DFT results

Tris(acetylacetonato)ruthenium adsorbed on a full inhibitor layer of bis(dimethylamino)dimethylsilane (bound by SiMe2(NMe2)2 + H* → SiC4H12N* + C2H7N; 0.7 per nm²) on model SiOCH: methylated a-SiO<sub>2</sub>, 2.8 Si-CH<sub>3</sub> nm⁻², 1.4 OH nm⁻² (1.45 nm² cell) was studied in optB88-vdW//r²SCAN+rVV10 (remark: not checked against measurements; crowded by its periodic images; one patch of a glass that a learned potential made; the slab may have a lower form), where its molecular E<sub>ads</sub>, negative for exothermic adsorption equals -1.43 eV.

Bis(ethylcyclopentadienyl)ruthenium adsorbed on a full inhibitor layer of 3-hexyne (bound by hexyne → C6H9* + ½ H2; 3.4 per nm²) on pristine W(110) (1.48 nm² cell) was studied in rev-vdW-DF2//r²SCAN+rVV10 (remark: not checked against measurements), where its molecular E<sub>ads</sub>, negative for exothermic adsorption equals -0.67 eV.

MoO2Cl2 adsorbed on a full inhibitor layer of pivalic acid (bound by tBuCOOH + NH2* → C5H9O2* + NH3; 3.4 per nm²), less one molecule per cell, on amorphous Si<sub>3</sub>N<sub>4</sub> film surface with NH<sub>2</sub> and NH site densities of 4.3 and 4.3 nm⁻², respectively (1.16 nm² cell) was studied in r²SCAN+rVV10 (remark: not checked against measurements; one patch of a glass that a learned potential made; the slab has a lower form), where its molecular E<sub>ads</sub>, negative for exothermic adsorption equals -1.04 eV.

Within rev-vdW-DF2//r²SCAN+rVV10, bis(ethylbenzene)molybdenum adsorbed on a full inhibitor layer of (dimethylamino)trimethylsilane (bound by SiMe3(NMe2) → SiC5H14N* + ½ H2; 2.0 per nm²), less one molecule per cell, on pristine Mo(110) (1.54 nm² cell) (remark: not checked against measurements; a structure isn't fully relaxed) is found to have a molecular E<sub>ads</sub>, negative for exothermic adsorption of -2.81 eV.

Within r²SCAN+rVV10, (2,4-dimethylpentadienyl)(ethylcyclopentadienyl)ruthenium adsorbed on a full inhibitor layer of aniline (bound by aniline → C6H6N* + ½ H2; 1.9 per nm²) on pristine Ru(0001) (1.57 nm² cell) (remark: not checked against measurements) is found to have a molecular E<sub>ads</sub>, negative for exothermic adsorption of -1.09 eV.

Within r²SCAN+rVV10, tetrakis(dimethylamido)hafnium adsorbed on a full inhibitor layer of 1,2,4-triazole (bound by triazole + OH* → C2H2N3* + H2O; 4.2 per nm²), less one molecule per cell, on amorphous HfO2 with 6.7 OH per nm² (1.19 nm² cell) (remark: not checked against measurements; one patch of a glass that a learned potential made) is found to have a molecular E<sub>ads</sub>, negative for exothermic adsorption of -1.23 eV.

Within optB88-vdW//r²SCAN+rVV10, tricarbonyl(2,3-dimethylbutadiene)ruthenium adsorbed on a full inhibitor layer of butanal (bound by butanal → C4H7O* + ½ H2; 5.6 per nm²) on bare TiN(100) (1.78 nm² cell) (remark: not checked against measurements) is found to have a molecular E<sub>ads</sub>, negative for exothermic adsorption of -0.87 eV.

Within r²SCAN+rVV10, MoO2Cl2 adsorbed on a full inhibitor layer of pyridine (bound by pyridine → C5H4N* + ½ H2; 4.7 per nm²), less one molecule per cell, on pristine Cu(111) (1.48 nm² cell) (remark: not checked against measurements; the inhibitors move aside, over an unknown barrier) is found to have a molecular E<sub>ads</sub>, negative for exothermic adsorption of -1.65 eV.

MoCl5 adsorbed on a full inhibitor layer of 3-hexyne (bound by hexyne + H* → C6H11*; 2.7 per nm²), less one molecule per cell, on amorphous TiO<sub>2</sub> surface with an OH density of 4.1 nm⁻² (1.46 nm² cell) was studied in optB88-vdW//r²SCAN+rVV10 (remark: not checked against measurements; one patch of a glass that a learned potential made), where its molecular E<sub>ads</sub>, negative for exothermic adsorption equals -1.36 eV.